{"compound": "PaUO4Cl2", "space_group": "P21/m, no. 11", "method": "r2SCAN+rVV10", "calculated density [g/cm³]": 6.49, "energy above the convex hull of competing phases [meV atom⁻¹]": -2, "crystal binding energy relative to isolated atoms [eV/atom]": 6.62}
{"compound": "YClF2", "space_group": "Cmcm, no. 63", "method": "DFT (r2SCAN)", "E_form [eV/atom]": -3.86}
{"compound": "Mn2Ir4ZnGa", "space_group": "P4/mmm, no. 123", "method": "DFT (r2SCAN)", "total magnetic moment per atom [μB per atom]": 0.00}
{"compound": "Sc3As2", "space_group": "P4/mbm", "method": "DFT (r2SCAN)", "remark": "the magnetic order is undecided", "maximum atomic magnetic moment μ_max [μ_B]": 0.19, "μ0M [T]": 0.10, "modulus of the electron spin polarization P(EF) [%]": 58, "energetic preference for ferromagnetism over the lowest-lying alternative ordering [meV per magnetic atom]": 1}
{"compound": "MgVO2", "space_group": "I41/amd, no. 141", "system": "start: r²SCAN", "method": "DFT (r2SCAN)", "starting DFT (r2SCAN) gap for G0W0 [eV]": 1.62}
{"compound": "1:2 ordered perovskite Ba3CaTa2O9", "method": "DD-r2SCANH with spin-orbit coupling", "DD-r2SCANH minimum direct gap minus fundamental gap [eV]": 0.15}
{"compound": "YInSe2", "space_group": "R-3m, no. 166", "method": "DD-r2SCANH with spin-orbit coupling", "DD-r2SCANH minimum direct gap minus fundamental gap [eV]": 0.98}
{"compound": "Tl2CuBeCl6", "space_group": "P-1, no. 2", "method": "r2SCAN+rVV10", "average volume per atom [Å3/atom]": 24.4}